First-principles data

gas-phase ligand exchange TiHCpCl2 + SiH4 → TiH2CpCl + SiH3Cl by ωB97M-V//ωB97X-D3(BJ) → Eckart tunneling coefficient of the highest-lying transition state at 100 °C 1, Eckart tunneling coefficient of the highest-lying transition state at 200 °C 1, Eckart tunneling coefficient of the highest-lying transition state at 300 °C 1, Eckart tunneling coefficient of the highest-lying transition state at 400 °C 1
the gas-phase ligand exchange NbCp(CO)4 + AlCl3 → NbCl(CO)4 + AlCpCl2 by ωB97M-V//ωB97X-D3(BJ) → Eckart tunneling coefficient of the highest-lying transition state at 100 °C 1, Eckart tunneling coefficient of the highest-lying transition state at 200 °C 1, Eckart tunneling coefficient of the highest-lying transition state at 300 °C 1, Eckart tunneling coefficient of the highest-lying transition state at 400 °C 1
insertion reaction W(CH3)6 + SiF2 → W(SiF2CH3)(CH3)5 in the gas phase by ωB97M-V//ωB97X-D3(BJ) (ωB97X-V for some structures) → Eckart tunneling coefficient of the highest-lying transition state at 100 °C 1, Eckart tunneling coefficient of the highest-lying transition state at 200 °C 1, Eckart tunneling coefficient of the highest-lying transition state at 300 °C 1, Eckart tunneling coefficient of the highest-lying transition state at 400 °C 1
bimolecular oxidative-addition reaction between Mo(C6H6)(CO)2(g) and CH3CH2I(g) producing Mo(C2H5)(C6H6)I(CO)2(g) by ωB97M-V//ωB97X-D3(BJ) → Eckart tunneling coefficient of the highest-lying transition state at 100 °C 1.2, Eckart tunneling coefficient of the highest-lying transition state at 200 °C 1.1, Eckart tunneling coefficient of the highest-lying transition state at 300 °C 1.1, Eckart tunneling coefficient of the highest-lying transition state at 400 °C 1
bimolecular oxidative-addition reaction between NiCl2(g) and CH4(g) producing NiH(CH3)Cl2(g) by ωB97M-V//ωB97X-D3(BJ) → κ_Eckart at 100 °C for the highest TS on the triplet path 1, κ_Eckart at 200 °C for the highest TS on the triplet path 1, κ_Eckart at 300 °C for the highest TS on the triplet path 1, κ_Eckart at 400 °C for the highest TS on the triplet path 1
protonolysis reaction AlH(CH3)2(g) + CH3CH2OH(g) → AlH(CH3CH2O)(CH3)(g) + CH4(g) by ωB97M-V//ωB97X-D3(BJ) → Eckart tunneling coefficient of the highest-lying transition state at 100 °C 1, Eckart tunneling coefficient of the highest-lying transition state at 200 °C 1, Eckart tunneling coefficient of the highest-lying transition state at 300 °C 1, Eckart tunneling coefficient of the highest-lying transition state at 400 °C 1
the gas-phase reaction MoO2Br2 + Si(NH2)4 → MoO2(NH2)Br + SiBr(NH2)3, second reactant: a molecular model of an amino group; surface modeled: silicon nitride by ωB97M-V//ωB97X-D3(BJ) (ωB97X-V for some structures) (remark: another of the model's groups binds in the highest saddle, which may lie too low) → Eckart tunneling coefficient of the highest-lying transition state at 100 °C 1, Eckart tunneling coefficient of the highest-lying transition state at 200 °C 1, Eckart tunneling coefficient of the highest-lying transition state at 300 °C 1, Eckart tunneling coefficient of the highest-lying transition state at 400 °C 1
MoBr4 + SiH2Cl2 → Mo(SiHCl2)Br3 + HBr (silylation, gas phase) by ωB97M-V//ωB97X-D3(BJ) (ωB97X-V for some structures) → Eckart tunneling coefficient of the highest-lying transition state at 100 °C 1.3, Eckart tunneling coefficient of the highest-lying transition state at 200 °C 1.2, Eckart tunneling coefficient of the highest-lying transition state at 300 °C 1.1, Eckart tunneling coefficient of the highest-lying transition state at 400 °C 1.1
bimolecular oxidative-addition reaction between Ru(CO)4(g) and HF(g) producing RuHF(CO)4(g) by ωB97M-V//ωB97X-D3(BJ) → Eckart tunneling coefficient of the highest-lying transition state at 100 °C 3.6, Eckart tunneling coefficient of the highest-lying transition state at 200 °C 2.1, Eckart tunneling coefficient of the highest-lying transition state at 300 °C 1.6, Eckart tunneling coefficient of the highest-lying transition state at 400 °C 1.4
the gas-phase protolysis MoBr4 + N2H4 → Mo(NH2NH)Br3 + HBr by ωB97M-V//ωB97X-D3(BJ) → Eckart tunneling coefficient of the highest-lying transition state at 100 °C 1, Eckart tunneling coefficient of the highest-lying transition state at 200 °C 1, Eckart tunneling coefficient of the highest-lying transition state at 300 °C 1, Eckart tunneling coefficient of the highest-lying transition state at 400 °C 1
gas-phase ligand exchange NbH3Cp2 + Zn(C2H5)2 → NbH2(C2H5)Cp2 + ZnH(C2H5) by ωB97M-V//ωB97X-D3(BJ) → Eckart tunneling coefficient of the highest-lying transition state at 100 °C 1.1, Eckart tunneling coefficient of the highest-lying transition state at 200 °C 1, Eckart tunneling coefficient of the highest-lying transition state at 300 °C 1, Eckart tunneling coefficient of the highest-lying transition state at 400 °C 1
protonolysis reaction MoCl2F3(g) + HF(g) → MoClF4(g) + HCl(g) by ωB97M-V//ωB97X-D3(BJ) → Eckart tunneling coefficient of the highest-lying transition state at 100 °C 1, Eckart tunneling coefficient of the highest-lying transition state at 200 °C 1, Eckart tunneling coefficient of the highest-lying transition state at 300 °C 1, Eckart tunneling coefficient of the highest-lying transition state at 400 °C 1
gas-phase ligand exchange Cu(dmap)2 + Zn(C2H5)2 → Cu(C2H5)(dmap) + Zn(C2H5)(dmap), dmap: 1-dimethylamino-2-propoxide by ωB97M-V//ωB97X-D3(BJ) → Eckart tunneling coefficient of the highest-lying transition state at 100 °C 1, Eckart tunneling coefficient of the highest-lying transition state at 200 °C 1, Eckart tunneling coefficient of the highest-lying transition state at 300 °C 1, Eckart tunneling coefficient of the highest-lying transition state at 400 °C 1
gas-phase reaction Ni(tmeda)Cl2 + OH → Ni(CH3N(CH2)CH2CH2N(CH3)CH3)Cl2 + H2O, tmeda: tetramethylethylenediamine by ωB97M-V//ωB97X-D3(BJ) (ωB97X-V for some structures) (remark: spin-contaminated) → Eckart tunneling coefficient of the highest-lying transition state at 100 °C 3.3, Eckart tunneling coefficient of the highest-lying transition state at 200 °C 2, Eckart tunneling coefficient of the highest-lying transition state at 300 °C 1.6, Eckart tunneling coefficient of the highest-lying transition state at 400 °C 1.4
gas-phase reaction of the precursor Rh(C2H4)2(acac) with the co-reactant CH3OH, giving RhH(C2H4)2(CH3O)(acac) by oxidative addition, acac: acetylacetonate by ωB97M-V//ωB97X-D3(BJ) → Eckart tunneling coefficient of the highest-lying transition state at 100 °C 2.7, Eckart tunneling coefficient of the highest-lying transition state at 200 °C 1.8, Eckart tunneling coefficient of the highest-lying transition state at 300 °C 1.5, Eckart tunneling coefficient of the highest-lying transition state at 400 °C 1.3
the gas-phase protolysis NbF5 + CH3C(O)OH → Nb(CH3C(O)O)F4 + HF by ωB97M-V//ωB97X-D3(BJ) → Eckart tunneling coefficient of the highest-lying transition state at 100 °C 1, Eckart tunneling coefficient of the highest-lying transition state at 200 °C 1, Eckart tunneling coefficient of the highest-lying transition state at 300 °C 1, Eckart tunneling coefficient of the highest-lying transition state at 400 °C 1
protonolysis reaction Ti(CH3)(NH2)Cl2(g) + NH3(g) → Ti(CH3)(NH2)2Cl(g) + HCl(g) by ωB97M-V//ωB97X-D3(BJ) → Eckart tunneling coefficient of the highest-lying transition state at 100 °C 1, Eckart tunneling coefficient of the highest-lying transition state at 200 °C 1, Eckart tunneling coefficient of the highest-lying transition state at 300 °C 1, Eckart tunneling coefficient of the highest-lying transition state at 400 °C 1
Ta(N(CH3)2)5 + SiH2Cl2 → Ta(N(CH3)2)4(SiHCl2) + HN(CH3)2 (silylation, gas phase) by ωB97M-V//ωB97X-D3(BJ) → Eckart tunneling coefficient of the highest-lying transition state at 100 °C 2.9, Eckart tunneling coefficient of the highest-lying transition state at 200 °C 1.9, Eckart tunneling coefficient of the highest-lying transition state at 300 °C 1.6, Eckart tunneling coefficient of the highest-lying transition state at 400 °C 1.4
Ga(CH3)3 + Si2Cl6 → Ga(SiCl3)(CH3)2 + SiCl3CH3 (silylation, gas phase) by ωB97M-V//ωB97X-D3(BJ) → Eckart tunneling coefficient of the highest-lying transition state at 100 °C 1, Eckart tunneling coefficient of the highest-lying transition state at 200 °C 1, Eckart tunneling coefficient of the highest-lying transition state at 300 °C 1, Eckart tunneling coefficient of the highest-lying transition state at 400 °C 1
gas-phase protolysis Pt(CH3O)(CH3)2Cp + CH3OH → Pt(CH3O)2(CH3)Cp + CH4 by ωB97M-V//ωB97X-D3(BJ) → Eckart tunneling coefficient of the highest-lying transition state at 100 °C 2.1, Eckart tunneling coefficient of the highest-lying transition state at 200 °C 1.6, Eckart tunneling coefficient of the highest-lying transition state at 300 °C 1.3, Eckart tunneling coefficient of the highest-lying transition state at 400 °C 1.2
gas-phase abstraction Rh(EtCp)(chd) + Br → Rh(cyclo[C(CHCH3)CHCHCHCH])(chd) + HBr, chd: 1,3-cyclohexadiene by ωB97M-V//ωB97X-D3(BJ) → Eckart tunneling coefficient of the highest-lying transition state at 100 °C 1, Eckart tunneling coefficient of the highest-lying transition state at 200 °C 1, Eckart tunneling coefficient of the highest-lying transition state at 300 °C 1, Eckart tunneling coefficient of the highest-lying transition state at 400 °C 1
the gas-phase ligand exchange Ga(CH3)3 + GeH4 → GaH(CH3)2 + GeH3CH3 by ωB97M-V//ωB97X-D3(BJ) → Eckart tunneling coefficient of the highest-lying transition state at 100 °C 1.1, Eckart tunneling coefficient of the highest-lying transition state at 200 °C 1.1, Eckart tunneling coefficient of the highest-lying transition state at 300 °C 1, Eckart tunneling coefficient of the highest-lying transition state at 400 °C 1
protonolysis reaction Ta(OH)Br4(g) + H2O(g) → Ta(OH)2Br3(g) + HBr(g) by ωB97M-V//ωB97X-D3(BJ) → Eckart tunneling coefficient of the highest-lying transition state at 100 °C 1.2, Eckart tunneling coefficient of the highest-lying transition state at 200 °C 1.1, Eckart tunneling coefficient of the highest-lying transition state at 300 °C 1.1, Eckart tunneling coefficient of the highest-lying transition state at 400 °C 1.1
gas-phase ligand exchange Ir(acac)(cod) + TiCl4 → Ir(cod)Cl + Ti(acac)Cl3, acac: acetylacetonate, cod: 1,5-cyclooctadiene by ωB97M-V//ωB97X-D3(BJ) → Eckart tunneling coefficient of the highest-lying transition state at 100 °C 1, Eckart tunneling coefficient of the highest-lying transition state at 200 °C 1, Eckart tunneling coefficient of the highest-lying transition state at 300 °C 1, Eckart tunneling coefficient of the highest-lying transition state at 400 °C 1